Computed values

[GGA-PBEsol] Ag3TiF7 (No. 8): electron effective mass m* = 0.72 m0